Computed values

CdLiF$_{4}$ (space group P$\bar{1}$) / r2SCAN / electron density-of-states effective mass 8.7 m_e / effective DOS N$_{c}$ (T = 300 K) 6.4e+20 cm^-3 / gap to the next-higher conduction band in the same spin channel 0.00 eV / exchange splitting between the conduction band minima of the two spin channels 4.40 eV / hole effective mass 7.1 m_e / hole density-of-states effective mass 5.7 m_e
Na$_{5}$CrP$_{2}$O$_{8}$F$_{2}$ (space group P$\bar{3}$) / r2SCAN+U / electron density-of-states effective mass 20 m_e / effective DOS N$_{c}$ (T = 300 K) 2.2e+21 cm^-3 / gap to the next-higher conduction band in the same spin channel 0.00 eV / exchange splitting between the conduction band minima of the two spin channels 0.74 eV / hole effective mass 31 m_e / hole density-of-states effective mass 12 m_e
Cs2CdI2Cl2 (space group I4/mmm) / r2SCAN+rVV10 / electron density-of-states effective mass 0.45 m_e / effective DOS N$_{c}$ (T = 300 K) 7.6e+18 cm^-3 / energy difference between the first and second conduction bands 2.63 eV / hole effective mass 3.1 m_e / hole density-of-states effective mass 10 m_e / effective DOS N$_{v}$ (T = 300 K) 8e+20 cm^-3
Rb2LiUSe4 (space group P2/m) / r2SCAN+rVV10 / electron density-of-states effective mass 9.7 m_e / effective DOS N$_{c}$ (T = 300 K) 7.6e+20 cm^-3 / gap to the next-higher conduction band in the same spin channel 0.00 eV / hole effective mass 2.2 m_e / hole density-of-states effective mass 4.3 m_e / effective DOS N$_{v}$ (T = 300 K) 2.3e+20 cm^-3
RhMnLi$_{2}$O$_{6}$ (space group C2) / r2SCAN / electron density-of-states effective mass 5.8 m_e / effective DOS N$_{c}$ (T = 300 K) 3.5e+20 cm^-3 / gap to the next-higher conduction band in the same spin channel 0.20 eV / hole effective mass 2.3 m_e / hole density-of-states effective mass 4.7 m_e / effective DOS N$_{v}$ (T = 300 K) 2.6e+20 cm^-3
C12H24N2O2 (space group P21/c) / r2SCAN+rVV10 / electron density-of-states effective mass 2.2 m_e / effective DOS N$_{c}$ (T = 300 K) 8.3e+19 cm^-3 / energy difference between the first and second conduction bands 0.46 eV / hole effective mass 13 m_e / hole density-of-states effective mass 16 m_e / effective DOS N$_{v}$ (T = 300 K) 1.5e+21 cm^-3
MnLi$_{2}$SiO$_{4}$ (space group Pc) / r2SCAN+U / electron density-of-states effective mass 0.51 m_e / effective DOS N$_{c}$ (T = 300 K) 9.2e+18 cm^-3 / gap to the next-higher conduction band in the same spin channel 1.42 eV / hole effective mass 15 m_e / hole density-of-states effective mass 13 m_e / effective DOS N$_{v}$ (T = 300 K) 1.2e+21 cm^-3
La$_{2}$LiFrO$_{4}$ (space group Cmcm) / r2SCAN / electron density-of-states effective mass 0.84 m_e / effective DOS N$_{c}$ (T = 300 K) 1.9e+19 cm^-3 / energy difference between the first and second conduction bands 0.22 eV / hole effective mass 4.9 m_e / hole density-of-states effective mass 5.3 m_e / effective DOS N$_{v}$ (T = 300 K) 3.1e+20 cm^-3
ZrCaCsF$_{7}$ (space group Cmcm) / r2SCAN / electron density-of-states effective mass 7.1 m_e / effective DOS N$_{c}$ (T = 300 K) 4.8e+20 cm^-3 / energy difference between the first and second conduction bands 0.01 eV / hole effective mass 15 m_e / hole density-of-states effective mass 18 m_e / effective DOS N$_{v}$ (T = 300 K) 1.9e+21 cm^-3
Bi$_{2}$DyO$_{4}$I (space group P4/mmm) / r2SCAN / electron density-of-states effective mass 0.25 m_e / effective DOS N$_{c}$ (T = 300 K) 3.2e+18 cm^-3 / energy difference between the first and second conduction bands 1.72 eV / hole effective mass 0.76 m_e / hole density-of-states effective mass 3.3 m_e / effective DOS N$_{v}$ (T = 300 K) 1.5e+20 cm^-3
NpCu$_{3}$Rb$_{2}$F$_{12}$ (space group C2) / r2SCAN+rVV10 / electron density-of-states effective mass 7.8 m_e / effective DOS N$_{c}$ (T = 300 K) 5.5e+20 cm^-3 / gap to the next-higher conduction band in the same spin channel 0.18 eV / hole density-of-states effective mass 20 m_e / effective DOS N$_{v}$ (T = 300 K) 2.3e+21 cm^-3 / energy separation to the next valence band of the same spin 0.11 eV
FeGa$_{2}$P$_{3}$O$_{12}$ (space group C2) / r2SCAN+U / electron density-of-states effective mass 28 m_e / effective DOS N$_{c}$ (T = 300 K) 3.7e+21 cm^-3 / gap to the next-higher conduction band in the same spin channel 0.12 eV / hole density-of-states effective mass 17 m_e / effective DOS N$_{v}$ (T = 300 K) 1.8e+21 cm^-3 / energy separation to the next valence band of the same spin 0.07 eV
monoclinic NaRhF4 (space group P21/c, #14) / r2SCAN / electron density-of-states effective mass 7.4 m_e / effective DOS N$_{c}$ (T = 300 K) 5e+20 cm^-3 / energy difference between the first and second conduction bands 0.96 eV / hole effective mass 11 m_e / hole density-of-states effective mass 17 m_e / effective DOS N$_{v}$ (T = 300 K) 1.8e+21 cm^-3
NpSc$_{2}$Cs$_{3}$Se$_{6}$ (space group C2/m) / r2SCAN+rVV10 / electron density-of-states effective mass 1.3 m_e / effective DOS N$_{c}$ (T = 300 K) 3.9e+19 cm^-3 / gap to the next-higher conduction band in the same spin channel 0.16 eV / hole effective mass 5.5 m_e / hole density-of-states effective mass 5.1 m_e / effective DOS N$_{v}$ (T = 300 K) 2.9e+20 cm^-3
Bi$_{2}$Li$_{8}$Po (space group Immm) / r2SCAN / electron density-of-states effective mass 0.45 m_e / effective DOS N$_{c}$ (T = 300 K) 7.6e+18 cm^-3 / energy difference between the first and second conduction bands 1.09 eV / hole effective mass 0.40 m_e / hole density-of-states effective mass 1.3 m_e / effective DOS N$_{v}$ (T = 300 K) 3.8e+19 cm^-3
BaSr$_{2}$B$_{2}$O$_{6}$ (space group C2/m) / r2SCAN / electron density-of-states effective mass 0.71 m_e / effective DOS N$_{c}$ (T = 300 K) 1.5e+19 cm^-3 / energy difference between the first and second conduction bands 1.23 eV / hole effective mass 1.7 m_e / hole density-of-states effective mass 2.2 m_e / effective DOS N$_{v}$ (T = 300 K) 8.3e+19 cm^-3